Simulation summary

1. the reaction MoONCl* → MoOCl* + N* on Mo/N-terminated β-Mo2N(001): harmonic transition-state theory on RPBE//rev-vdW-DF2 log10 of the forward rate constant in s⁻¹ at 200 °C -0.6, log10 of the forward rate constant in s⁻¹ at 300 °C 1.8, log10 of the forward rate constant in s⁻¹ at 400 °C 3.4, log10 of the reverse rate coefficient in s⁻¹ per surface site at 300 °C, for unit coverages of the reacting species 1.9
2. reaction CHOH* → COH* + H* on Ru/Si-terminated CsCl-type RuSi(110): harmonic transition-state theory on RPBE//rev-vdW-DF2 log10 of the forward rate constant in s⁻¹ at 200 °C 4.5, log10 of the forward rate constant in s⁻¹ at 300 °C 5.9, log10 of the forward rate constant in s⁻¹ at 400 °C 6.9, log10 of the reverse rate coefficient in s⁻¹ per surface site at 300 °C, for unit coverages of the reacting species 8.3
3. the reaction cyclo[C(CHCH3)CCHCHCH]* → cyclo[C(CCH3)CCHCHCH]* + H* on Ni/Si-terminated NiSi(111): harmonic transition-state theory on r2SCAN+rVV10//rev-vdW-DF2 (remark: the same calculation in rev-vdW-DF2 missed its lab check on barriers) log10 of the forward rate constant in s⁻¹ at 200 °C 2.1, log10 of the forward rate constant in s⁻¹ at 300 °C 4.2, log10 of the forward rate constant in s⁻¹ at 400 °C 5.7, log10 of the reverse rate coefficient in s⁻¹ per surface site at 300 °C, for unit coverages of the reacting species 4.5
4. C2 dissociation (C2* → 2 C*) on the Al termination of Al3Ti(110): harmonic transition-state theory on RPBE//rev-vdW-DF2 (remark: the saddle has no imaginary mode on a rigid slab) log10 of the forward rate constant in s⁻¹ at 200 °C -3.0, log10 of the forward rate constant in s⁻¹ at 300 °C -0.3, log10 of the forward rate constant in s⁻¹ at 400 °C 1.6, log10 of the reverse rate coefficient in s⁻¹ per surface site at 300 °C, for unit coverages of the reacting species 7.3
5. reaction Cu(hfac)* → Cu* + hfac* on Cu(111), hfac: hexafluoroacetylacetonate: harmonic transition-state theory on r2SCAN+rVV10//rev-vdW-DF2 (remark: the same calculation in rev-vdW-DF2 missed its lab check on barriers) log10 of the forward rate constant in s⁻¹ at 200 °C 5.9, log10 of the forward rate constant in s⁻¹ at 300 °C 7.1, log10 of the forward rate constant in s⁻¹ at 400 °C 8.0, log10 of the reverse rate coefficient in s⁻¹ per surface site at 300 °C, for unit coverages of the reacting species 11.4
6. transfer of one (CH3)3CN ligand from adsorbed Mo((CH3)3CN)2 to the Mo(321) surface (leaving adsorbed Mo((CH3)3CN)): harmonic transition-state theory on r2SCAN+rVV10//rev-vdW-DF2 (remark: the same calculation in rev-vdW-DF2 missed its lab check on barriers) log10 of the forward rate constant in s⁻¹ at 200 °C 6.1, log10 of the forward rate constant in s⁻¹ at 300 °C 7.4, log10 of the forward rate constant in s⁻¹ at 400 °C 8.3, log10 of the reverse rate coefficient in s⁻¹ per surface site at 300 °C, for unit coverages of the reacting species 6.0
7. cleavage of hydrogen from surface-bound CH3CHCH2N(CH3)CH3, with CH3N(CH3)CH2CHCH2 and H both staying adsorbed, on θ-CuAl2(001) terminated by aluminum: harmonic transition-state theory on RPBE//rev-vdW-DF2 log10 of the forward rate constant in s⁻¹ at 200 °C -2.0, log10 of the forward rate constant in s⁻¹ at 300 °C 0.6, log10 of the forward rate constant in s⁻¹ at 400 °C 2.5, log10 of the reverse rate coefficient in s⁻¹ per surface site at 300 °C, for unit coverages of the reacting species 4.2
8. CH3NH2_ad → CH2NH2_ad + H_ad on PtSi (011) (Si-terminated, axes b < a < c): harmonic transition-state theory on r2SCAN+rVV10//rev-vdW-DF2 (remark: the same calculation in rev-vdW-DF2 missed its lab check on barriers; the barrier may be too low, as DFT didn't follow the whole path; a much lower path may exist) log10 of the forward rate constant in s⁻¹ at 200 °C -3.2, log10 of the forward rate constant in s⁻¹ at 300 °C -0.3, log10 of the forward rate constant in s⁻¹ at 400 °C 1.8, log10 of the reverse rate coefficient in s⁻¹ per surface site at 300 °C, for unit coverages of the reacting species -1.4, log10 of the reactive sticking coefficient at 300 °C -2.4
9. decomposition of CH2CH* into C2H2* and H* over the Mo/Si-terminated (110) facet of MoSi2 in its tetragonal phase: harmonic transition-state theory on rev-vdW-DF2 (remark: this method missed its lab check on barriers) log10 of the forward rate constant in s⁻¹ at 200 °C 10.9, log10 of the forward rate constant in s⁻¹ at 300 °C 11.2, log10 of the forward rate constant in s⁻¹ at 400 °C 11.5, log10 of the reverse rate coefficient in s⁻¹ per surface site at 300 °C, for unit coverages of the reacting species 6.4
10. CH3NCH(a) → CH2NCH(a) + H(a) on the Si-terminated (10-12) face of TaSi2: harmonic transition-state theory on r2SCAN+rVV10//rev-vdW-DF2 (remark: the same calculation in rev-vdW-DF2 missed its lab check on barriers) log10 of the forward rate constant in s⁻¹ at 200 °C 0.2, log10 of the forward rate constant in s⁻¹ at 300 °C 2.4, log10 of the forward rate constant in s⁻¹ at 400 °C 4.0
11. SiBrI2(ads) → SiI2(ads) + Br(ads) on C54-TiSi2(131) (Si/Ti termination, a < b < c): harmonic transition-state theory on RPBE//rev-vdW-DF2 log10 of the forward rate constant in s⁻¹ at 200 °C 10.9, log10 of the forward rate constant in s⁻¹ at 300 °C 11.2, log10 of the forward rate constant in s⁻¹ at 400 °C 11.4, log10 of the reverse rate coefficient in s⁻¹ per surface site at 300 °C, for unit coverages of the reacting species 6.4
12. RuHF4(ads) → RuF4(ads) + H(ads) on the Ru(0001) surface: harmonic transition-state theory on r2SCAN+rVV10//rev-vdW-DF2 (remark: the same calculation in rev-vdW-DF2 missed its lab check on barriers; further bonds break past the saddle) log10 of the forward rate constant in s⁻¹ at 200 °C 11.8, log10 of the forward rate constant in s⁻¹ at 300 °C 12.1, log10 of the forward rate constant in s⁻¹ at 400 °C 12.3, log10 of the reverse rate coefficient in s⁻¹ per surface site at 300 °C, for unit coverages of the reacting species 7.6
13. surface reaction HCl(ads) → Cl(ads) + H(ads) on Si-terminated NbSi2(10-12): harmonic transition-state theory on optB88-vdW//rev-vdW-DF2 (remark: the same calculation in rev-vdW-DF2 missed its lab check on barriers; the saddle has no imaginary mode on a rigid slab; the saddle is mainly another motion than the bond's breaking) log10 of the forward rate constant in s⁻¹ at 200 °C 11.1, log10 of the forward rate constant in s⁻¹ at 300 °C 11.2, log10 of the forward rate constant in s⁻¹ at 400 °C 11.3, log10 of the reverse rate coefficient in s⁻¹ per surface site at 300 °C, for unit coverages of the reacting species -1.2, log10 of the reactive sticking coefficient at 300 °C -0.6
14. CH2NHC(ads) → CHNHC(ads) + H(ads) on the Ir(111) surface: harmonic transition-state theory on r2SCAN+rVV10//rev-vdW-DF2 (remark: the same calculation in rev-vdW-DF2 missed its lab check on barriers) log10 of the forward rate constant in s⁻¹ at 200 °C 6.2, log10 of the forward rate constant in s⁻¹ at 300 °C 7.4, log10 of the forward rate constant in s⁻¹ at 400 °C 8.4, log10 of the reverse rate coefficient in s⁻¹ per surface site at 300 °C, for unit coverages of the reacting species 6.9
15. the reaction CH2CHCHC* → CHCHCHC* + H* on Al/Ni-terminated NiAl(110): harmonic transition-state theory on r2SCAN+rVV10//rev-vdW-DF2 (remark: the same calculation in rev-vdW-DF2 missed its lab check on barriers) log10 of the forward rate constant in s⁻¹ at 200 °C 8.7, log10 of the forward rate constant in s⁻¹ at 300 °C 9.3, log10 of the forward rate constant in s⁻¹ at 400 °C 9.7, log10 of the reverse rate coefficient in s⁻¹ per surface site at 300 °C, for unit coverages of the reacting species 7.6
16. Co(CO)(NO)(ads) → Co(NO)(ads) + CO(ads) on Co(0001): harmonic transition-state theory on optB88-vdW//rev-vdW-DF2 (remark: the same calculation in rev-vdW-DF2 missed its lab check on barriers; a ligand is bound by another atom than usual) log10 of the forward rate constant in s⁻¹ at 200 °C 9.8, log10 of the forward rate constant in s⁻¹ at 300 °C 10.4, log10 of the forward rate constant in s⁻¹ at 400 °C 10.9, log10 of the reverse rate coefficient in s⁻¹ per surface site at 300 °C, for unit coverages of the reacting species 11.4
17. the reaction HF* + O* → OH* + F* on W(110): harmonic transition-state theory on rev-vdW-DF2 (remark: this method missed its lab check on barriers) log10 of the site-normalized forward rate constant in s⁻¹ at unit coverages, 200 °C 11.8, log10 of the site-normalized forward rate constant in s⁻¹ at unit coverages, 300 °C 11.7, log10 of the site-normalized forward rate constant in s⁻¹ at unit coverages, 400 °C 11.7, log10 of the reverse rate coefficient in s⁻¹ per surface site at 300 °C, for unit coverages of the reacting species 10.4
18. CF4(ads) → CF3(ads) + F(ads) on the Rh(211) surface: harmonic transition-state theory on optB88-vdW//rev-vdW-DF2 (remark: the same calculation in rev-vdW-DF2 missed its lab check on barriers) log10 of the forward rate constant in s⁻¹ at 200 °C -2.4, log10 of the forward rate constant in s⁻¹ at 300 °C 0.4, log10 of the forward rate constant in s⁻¹ at 400 °C 2.3, log10 of the reverse rate coefficient in s⁻¹ per surface site at 300 °C, for unit coverages of the reacting species -7.2, log10 of the reactive sticking coefficient at 300 °C -12.2
19. CH3N(C)CH2CCH2(ads) → CH3N(C)CH2CCH(ads) + H(ads) on the Ni(111) surface: harmonic transition-state theory on rev-vdW-DF2 (remark: this method missed its lab check on barriers) log10 of the forward rate constant in s⁻¹ at 200 °C 11.4, log10 of the forward rate constant in s⁻¹ at 300 °C 11.6, log10 of the forward rate constant in s⁻¹ at 400 °C 11.8, log10 of the reverse rate coefficient in s⁻¹ per surface site at 300 °C, for unit coverages of the reacting species 4.4
20. CH2C(CH2)NC* → CH2CCH2* + CN* reaction on nickel-terminated δ-Ni2Si(100) (axes b < a < c): harmonic transition-state theory on RPBE//rev-vdW-DF2 log10 of the forward rate constant in s⁻¹ at 200 °C 0.7, log10 of the forward rate constant in s⁻¹ at 300 °C 3.1, log10 of the forward rate constant in s⁻¹ at 400 °C 4.7, log10 of the reverse rate coefficient in s⁻¹ per surface site at 300 °C, for unit coverages of the reacting species 2.3
21. loss of one H atom from adsorbed (CH3)3CNH to the surface, forming (CH3)3CN* and H*, on Si-terminated WSi2(112) in the tetragonal phase: harmonic transition-state theory on rev-vdW-DF2 (remark: this method missed its lab check on barriers) log10 of the forward rate constant in s⁻¹ at 200 °C -1.8, log10 of the forward rate constant in s⁻¹ at 300 °C 0.7, log10 of the forward rate constant in s⁻¹ at 400 °C 2.4, log10 of the reverse rate coefficient in s⁻¹ per surface site at 300 °C, for unit coverages of the reacting species -0.4
22. reaction cyclo[CH(Si)CHCHCHCH]* → (Cp)* + Si* on Si-terminated NiSi2(111): harmonic transition-state theory on RPBE//rev-vdW-DF2 log10 of the forward rate constant in s⁻¹ at 200 °C 6.8, log10 of the forward rate constant in s⁻¹ at 300 °C 8.2, log10 of the forward rate constant in s⁻¹ at 400 °C 9.1, log10 of the reverse rate coefficient in s⁻¹ per surface site at 300 °C, for unit coverages of the reacting species 3.7
23. elementary step *SiHOC(CH3)(CHC(CH3)(O)) → *acac + *SiH over Si-terminated RhSi(011) (MnP-type cell with b < a < c), acac: acetylacetonate: harmonic transition-state theory on r2SCAN+rVV10//rev-vdW-DF2 (remark: the same calculation in rev-vdW-DF2 missed its lab check on barriers) log10 of the forward rate constant in s⁻¹ at 200 °C -2.1, log10 of the forward rate constant in s⁻¹ at 300 °C 0.9, log10 of the forward rate constant in s⁻¹ at 400 °C 2.9, log10 of the reverse rate coefficient in s⁻¹ per surface site at 300 °C, for unit coverages of the reacting species 9.3
24. decomposition of adsorbed Rh(CH3CH(CH2)CH3)Cl2 to adsorbed RhCl2 and CH3CH(CH2)CH3 species on the Al/Rh-terminated (110) surface of RhAl: harmonic transition-state theory on RPBE//rev-vdW-DF2 log10 of the forward rate constant in s⁻¹ at 200 °C 1.8, log10 of the forward rate constant in s⁻¹ at 300 °C 3.7, log10 of the forward rate constant in s⁻¹ at 400 °C 5.1, log10 of the reverse rate coefficient in s⁻¹ per surface site at 300 °C, for unit coverages of the reacting species 2.1
25. SiH3Cl(a) → SiH3(a) + Cl(a) on the Si-terminated (111) face of CoSi2: harmonic transition-state theory on RPBE//rev-vdW-DF2 (remark: the reactant is unbound in this method, so this means little) log10 of the forward rate constant in s⁻¹ at 200 °C 1.5, log10 of the forward rate constant in s⁻¹ at 300 °C 3.3, log10 of the forward rate constant in s⁻¹ at 400 °C 4.6
26. dissociation of adsorbed Al(C2H5)3Cl into adsorbed Al(C2H5)3 and Cl on the Al/Sc-terminated Al3Sc(111) surface: harmonic transition-state theory on optB88-vdW//rev-vdW-DF2 (remark: the same calculation in rev-vdW-DF2 missed its lab check on barriers; the barrier may be too low, as DFT didn't follow the whole path) log10 of the forward rate constant in s⁻¹ at 200 °C 10.4, log10 of the forward rate constant in s⁻¹ at 300 °C 10.7, log10 of the forward rate constant in s⁻¹ at 400 °C 10.9, log10 of the reverse rate coefficient in s⁻¹ per surface site at 300 °C, for unit coverages of the reacting species 7.5
27. reaction Si2* → 2 Si* on Al-terminated γ-TiAl(110): harmonic transition-state theory on r2SCAN+rVV10//rev-vdW-DF2 (remark: the same calculation in rev-vdW-DF2 missed its lab check on barriers; the saddle has no imaginary mode on a rigid slab; the slab's lower magnetic state isn't used) log10 of the forward rate constant in s⁻¹ at 200 °C 7.0, log10 of the forward rate constant in s⁻¹ at 300 °C 8.1, log10 of the forward rate constant in s⁻¹ at 400 °C 8.8, log10 of the reverse rate coefficient in s⁻¹ per surface site at 300 °C, for unit coverages of the reacting species 12.0
28. the reaction CH3NCHC* → CH2NCHC* + H* on Co/Si-terminated CoSi(100): harmonic transition-state theory on RPBE//rev-vdW-DF2 log10 of the forward rate constant in s⁻¹ at 200 °C -1.7, log10 of the forward rate constant in s⁻¹ at 300 °C 0.8, log10 of the forward rate constant in s⁻¹ at 400 °C 2.6, log10 of the reverse rate coefficient in s⁻¹ per surface site at 300 °C, for unit coverages of the reacting species 10.0
29. HI* + O* → OH* + I* step on the Al/Co-terminated (110) facet of CoAl: harmonic transition-state theory on r2SCAN+rVV10//rev-vdW-DF2 (remark: the same calculation in rev-vdW-DF2 missed its lab check on barriers; no saddle was found on the path; the slab's lower magnetic state isn't used) log10 of the site-normalized forward rate constant in s⁻¹ at unit coverages, 200 °C 12.5, log10 of the site-normalized forward rate constant in s⁻¹ at unit coverages, 300 °C 12.7, log10 of the site-normalized forward rate constant in s⁻¹ at unit coverages, 400 °C 12.9, log10 of the reverse rate coefficient in s⁻¹ per surface site at 300 °C, for unit coverages of the reacting species -2.3